Calculated properties

- Ra2MgMoO6 [Fm-3m]: r2SCAN V_ox vs. Mg 2.87 V, reduction potential vs. Mg 1.00 V, Q_ox (first step, Mg extraction) 40 mAh/g, Mg capacity of the first reduction step 241 mAh/g, width of the electrochemical stability window vs. Mg 1.87 V